DFT results

Al2SnI6 in R3 / r2SCAN+D3(BJ) / E_form -0.84 eV/atom
C2 O4 Sn1 in C2/c, -1.5% biaxial strain in the (001) plane / HSE06+BSE / lowest direct exciton binding energy 1.499 eV / E_opt (first bright exciton) 2.931 eV